Calculated properties

DFT (PBE) gives CrTi2HfN4 [Pmmm] (+2% biaxial (001) strain at constant perpendicular cell length) a DOS within ~0.2 eV of EF of 0.411 states/eV per atom, a spin polarization P close to the Fermi level of -5.77 % and a maximum local spin moment of 2.094 μ_B.

DFT (PBE) predicts that Ru5Co3Ni2 [Cmmm] has an atomic volume of 12.3 Å^3/atom.